Calculated properties

We ran r²SCAN on HSE06 geometries on a Na dopant on an Al site in wurtzite AlN (charge -1, spin 1/2, about Cs symmetry, nucleus: Al with 4 N at 1.87 to 1.88 Å, 1.88 Å from the atom with the most spin, mean of 2 alike) and found that its ²⁷Al quadrupolar coupling constant is 3.62 MHz and its spin density integrated over the atom's Voronoi cell is -0.004 electrons. When a F dopant on an O site neighboring a Mg dopant on an Al site in sapphire (Al2O3) (charge +1, spin 1/2, about C1 symmetry, nucleus: Al with 6 O at 1.85 to 1.95 Å, 1.94 Å from the atom with the most spin) is calculated with DD-PBE0 on HSE06 geometries (remark: HSE06, which gave the structure, may spread the hole too far), the ²⁷Al quadrupolar coupling constant is 4.54 MHz and the spin density integrated over the atom's Voronoi cell is -0.006 electrons.